{"formula": "K3YIr2O9", "sg": "P-3m1", "xc": "r2SCAN", "cell volume per atom [A^3/atom]": 13}